DFT results

## MoO8V2 in Cmm2, -1% biaxial strain in the (010) plane
DFT-r2SCAN results
hole mass (harmonic mean over directions): 1.888 m_e
energy relative to the unstrained cell: 1.869 meV/atom
mean in-plane stress, positive in tension: -2.000 GPa

## C10H10Cl2CdN6O2 in P-1
HSE06+D3 results
computed band gap: 3.90 eV

## delafossite AgAlO2 in R-3m, +1.5% uniaxial strain along [11-20]
HSE06+BSE results
binding energy of the lowest direct exciton: 0.412 eV
energy of the lowest bright exciton: 3.911 eV
onset of strong absorption (10 per μm): 3.689 eV
reflectance at 589 nm: 17.84 %
refractive index at 589 nm: 2.462

## FePd6Sb in P4/mmm, +1.5% biaxial strain in the (001) plane
DFT (LDA) results
volume: 14.7 Å³/atom

## CrFeH in Pmma, +1.5% biaxial strain in the (100) plane
DFT-r2SCAN results
longest distance from Cr to its first shell of neighbours: 1.872 Å
strain normal to the (100) plane: -0.879 %

## GeInSrZn2 in I4mm
PET-OMAD-S (machine-learned potential) results
volume: 21.5 Å³/atom

## Al3Ni4W in I4/mmm
DFT-r2SCAN results
volume: 12.3 Å³/atom

## Ag2NiY3 in P4/mmm
MACE-MPA-0 (machine-learned potential) results
remark: without LO-TO splitting
top optical phonon: 144 cm-1

## TiW5Al2 in P-4m2
DFT-r2SCAN results
energy of formation: -0.14 eV/atom

## I2Pb3SSe in Cm
DFT-PBEsol results
hole mass (harmonic mean over directions): 0.385 m_e

## MnNi2Ta in P4/mmm
DFT-HSE06 results
density of states within about 0.2 eV of the Fermi level: 0.213 states/eV per atom
spin polarisation near the Fermi level: -85.80 %
largest spin moment on one atom: 3.057 μB

## V2CrS4Se2 in P3m1, +1.5% biaxial strain in the (0001) plane
PBEsol+DMFT results
computed band gap: 0.00 eV

## BaO6SrVZr in F-43m
TPSS results
density of states within about 0.2 eV of the Fermi level: 0.322 states/eV per atom
spin polarisation near the Fermi level: 99.76 %
largest spin moment on one atom: 0.908 μB

## Ca2CdSn in Fm-3m
MGGAC results
reflectance at 589 nm: 50.60 %
refractive index at 589 nm: 2.325
extinction coefficient at 589 nm: 2.788
refractive index at 193 nm: 0.754
extinction coefficient at 193 nm: 1.530

## RhRu5 in C2/m, +1.2% biaxial strain in the (001) plane
DFT-PBEsol results
density of states within about 0.4 eV of the Fermi level: 0.898 states/eV per atom
energy relative to the unstrained cell: 7.577 meV/atom
mean in-plane stress, positive in tension: 7.298 GPa

## Au4Ga in I-42m
DFT-PBEsol results
density of states within about 0.2 eV of the Fermi level: 0.394 states/eV per atom

## Ta4RhFe3 in P4/mmm
PBEsol+DMFT results
computed band gap: 0.00 eV

## CoInNiSb in Pmma, +1.5% biaxial strain in the (100) plane
PBEsol+DMFT results
largest lasting moment of a d shell in the paramagnet: 0.556 μB
largest instantaneous moment of a d shell: 1.461 μB
mass enhancement of the quasiparticles: 1.925

## FeGa3La4O12 in P-1
DFT (LDA) results
remark: doubtful: it includes the strain energy of another functional's geometry
energy of formation: -2.90 eV/atom

## FeK2O6Ru in R3m
DFT-r2SCAN results
volume: 13.6 Å³/atom

## NbSb in P213
HSE03 results
computed band gap: 0.00 eV

## Bi2IInS4 in C2/m
DFT-HSE06 results
computed smallest direct gap: 2.121 eV
hole mass (harmonic mean over directions): 0.756 m_e

## hexagonal CdTe, +1.6% biaxial strain in the (10-10) plane
DFT-PBEsol results
hole mass (harmonic mean over directions): 0.160 m_e
energy relative to the unstrained cell: 3.193 meV/atom
mean in-plane stress, positive in tension: 1.004 GPa
experimental value: unstrained CdTe (zincblende, F-43m): hole mass 0.66 m_e

## H3LiO2 in C2/m, +1.5% biaxial strain in the (001) plane
r²SCAN+D4 results
computed band gap: 5.53 eV